Simulation summary

With HSE, we obtain for V_O–N complex near the a-Al<sub>2</sub>O<sub>3</sub>/a-InGaZn<sub>4</sub>O<sub>7</sub> interface (in the amorphous InGaZn<sub>4</sub>O<sub>7</sub>, 0.2 Å away from interface 2) (remark: one site in one model; one charge is only metastable; the glass itself may hold the carrier; includes a wider rearrangement of the stack; this method missed its lab check) an E(+2/+1) − E<sub>V</sub>, with E<sub>V</sub> of amorphous InGaZn<sub>4</sub>O<sub>7</sub> of 2.78 eV.